Calculated properties

MgPt3In5Te in Fmm2 was studied in GGA-PBEsol, where its formation energy per atom equals -0.44 eV per atom.